First-principles data

crystal & space group & case & theory & result \\
\hline
Mg$_{2}$LaZn$_{2}$ & I4/mmm, tetragonal & biaxial ε$_{∥}$ = -1%, (110) plane & SevenNet-l3i5 (machine-learned potential) & softest optical mode frequency at q = 0 (negative if unstable) 59.68 1/cm \\
CdPbTeO$_{6}$ & P312, trigonal & - & DFT-HSE06 & softest optical mode frequency at q = 0 (negative if unstable) 79.15 1/cm \\
Ba2YAsO6 & Fm-3m & - & DFT-PBEsol & softest optical mode frequency at q = 0 (negative if unstable) 117.3 1/cm; average lattice thermal conductivity at 300 K 7.366 W/mK; Tr(κ$_{L}$)/3 at 300 K with zero isotopic mass variance 7.391 W/mK; average electronic part of the relative permittivity 4.511; n$_{∞}$ (orientational average) 2.124; signed birefringence (n$_{ε}$ − n$_{ω}$) 0.000 \\
ordered Pt$_{3}$Si$_{0.5}$Ge$_{1.5}$ & C2/m, monoclinic & - & PET-OMAD-S (machine-learned potential) & softest optical mode frequency at q = 0 (negative if unstable) 51.32 1/cm \\
Rb4Pt2S2TeSe & Cm & - & DFT-PBEsol & softest optical mode frequency at q = 0 (negative if unstable) 44.20 1/cm \\
Cu$_{2}$ZnCl$_{4}$ & P$\bar{4}$2m, tetragonal & - & r2SCAN+D3(BJ) & softest optical mode frequency at q = 0 (negative if unstable) 45.51 1/cm; average electronic part of the relative permittivity 3.730; n$_{∞}$ (orientational average) 1.931 \\
half-Heusler TiIrAs & F$\bar{4}$3m, cubic & - & PET-OMAD-S (machine-learned potential) & softest optical mode frequency at q = 0 (negative if unstable) 189.5 1/cm \\
Cd$_{2}$Hg$_{3}$S$_{3}$Se$_{2}$ & Imm2, orthorhombic & - & PET-OMAD-S (machine-learned potential) & softest optical mode frequency at q = 0 (negative if unstable) 20.54 1/cm \\
Ga$_{2}$AlTe$_{3}$ & C2/m, monoclinic & uniaxial [010] strain of -1.2% & PET-OMat-S+D3(BJ) (machine-learned potential) & softest optical mode frequency at q = 0 (negative if unstable) 37.53 1/cm \\
pyrophyllite dehydroxylate (Al$_{2}$Si$_{4}$O$_{11}$) & - & - & SevenNet-l3i5+D3(BJ) (machine-learned potential) & softest optical mode frequency at q = 0 (negative if unstable) 63.07 1/cm \\
Pd$_{2}$AuCu$_{3}$ & P4/mmm, tetragonal & - & DFT-r2SCAN & softest optical mode frequency at q = 0 (negative if unstable) 87.04 1/cm \\
ordered InP$_{0.8}$Sb$_{0.2}$ & I$\bar{4}$, tetragonal & in the In$_{5}$As$_{4}$Sb lattice & DFT-r2SCAN & softest optical mode frequency at q = 0 (negative if unstable) 65.28 1/cm \\